At the harmonic transition-state theory on optB88-vdW//rev-vdW-DF2 level, HCOOH* → HCOO* + H* on Mo(321) precovered with 6.3 Br/nm² (cell cross-section 1.11 nm^2) (remark: the same calculation in rev-vdW-DF2 missed its lab check on clean surfaces' barriers; any barrier to entering the layer is left out) shows a log10 of the reaction probability per collision from the gas (300 °C, if the layer doesn't block it) of 0.0.
According to r²SCAN-D4//ωB97X-D3(BJ), gaseous MnCp(CO)2(CNMe) (name: dicarbonyl(cyclopentadienyl)(methyl isocyanide)manganese) (remark: not checked against measurements; the ion is at best metastable) has an anion vertical detachment energy of 1.16 eV.
According to HSE06 on r²SCAN geometries, an O atom (bonded to 3 Zn; to 4 Zn without the defect; 2.43 Å from the defect) at interstitial H (charge -1; as H on metal; nearest metals Zn at 1.6 Å, Zn at 1.7 Å, Ga at 2.5 Å, Zn at 2.9 Å and Zn at 2.9 Å) in non-crystalline Ga-Zn oxide of metal composition Ga:Zn = 1:2 (remark: such values missed their lab check; a learned potential made the glass; usually not the lowest form at this charge; includes a lasting rearrangement of the glass; the sign means little, as η is near 1) has a quadrupole coupling C_Q of ¹⁷O of -3.11 MHz.
According to r²SCAN with semicore states, an O atom (bonded to 3 In at 2.08 to 2.13 Å) in InGaZnO4 quenched into the amorphous state at 3 K ps⁻¹ (quenched sample no. 6, free of defects) (remark: such values missed their lab check; a learned potential made the glass) has a quadrupole coupling C_Q of ¹⁷O of 4.53 MHz.
At the harmonic transition-state theory on r²SCAN+rVV10//rev-vdW-DF2 level, the reaction Hf(CH3O)(MeCp)2(NH)* + H* → Hf(MeCp)2(NH)* + CH3OH* on Hf/N-terminated HfN(100) (remark: the same calculation in rev-vdW-DF2 missed its lab check on barriers; a much lower path may exist; only an estimate, as no saddle converged) shows a log10 of the forward rate constant in s⁻¹ (200 °C, per site at unit coverages) of -21.4, a log10 of the forward rate constant in s⁻¹ (300 °C, per site at unit coverages) of -15.3 and a log10 of the forward rate constant in s⁻¹ (400 °C, per site at unit coverages) of -11.0.
According to rev-vdW-DF2, a bilayer of WSiGeN4 (N-Ge-N-W-N-Si-N from the bottom) on WSi2N4 in AbBcBbA BcCaCcB stacking (sites lettered from the bottom, anions in capitals, strained to a common lattice) (remark: not checked against measurements) has an interlayer spacing between the facing atomic planes of 2.928 Å, an electrostatic potential step (vacuum above minus below) of 676.0 mV, an interlayer shear mode of rigid layers of 15.2 cm-1 and an interlayer breathing mode of rigid layers of 26.0 cm-1.
At the r²SCAN molecular dynamics level, a PKA on the Sb sublattice of GaSb [F-43m] (single 14.3 eV recoil along [-0.2 -1 -0.57] in a 144-atom cell at 0 K, 4-fold Ga coordination, launched 29° from the vector to a bonded neighbour, initial line of flight passing 1.3 Å from the Ga atom 2.3 Å ahead) shows a potential energy over the perfect crystal's (at 7.58 fs) of 0.67 eV, a potential energy over the perfect crystal's (at 10 fs) of 1.20 eV, a potential energy over the perfect crystal's (at 15.01 fs) of 2.69 eV, a potential energy over the perfect crystal's (at 23.38 fs) of 4.94 eV, a potential energy over the perfect crystal's (at 33.57 fs) of 4.59 eV and a potential energy over the perfect crystal's (at 52.34 fs) of 5.27 eV.
At the ωB97M-V/SMD//B3LYP-D4 level, the aqueous cleavage of the Si-Si bond of SiF-Si at a corner of a ten-atom cage cut from silicon and capped with H, as on a (111) face (a cluster model of silicon) by water (helped by NH3) (3 further explicit waters, etchant at 1 mol/L, associative path) (remark: this method missed its lab check) shows a gas-phase electronic part of the Gibbs energy barrier at 25 °C of 6.6 kJ/mol, a continuum solvation part of the Gibbs energy barrier at 25 °C of -6.6 kJ/mol, a zero-point part of the Gibbs energy barrier at 25 °C of -5.6 kJ/mol, a thermal enthalpy part of the Gibbs energy barrier at 25 °C of 1.0 kJ/mol and an entropic (-TΔS) part of the Gibbs energy barrier at 25 °C of 54.5 kJ/mol.